According to r²SCAN, Sr$_{3}$Mg$_{3}$In$_{8}$ (space group Immm, #71) has a resistivity times mean free path along worst axis of 36.8 ×10⁻¹⁶ Ω m².
At the r²SCAN level, YHfPd2 (space group R-3m) shows a resistivity times mean free path along worst axis of 19.1 ×10⁻¹⁶ Ω m².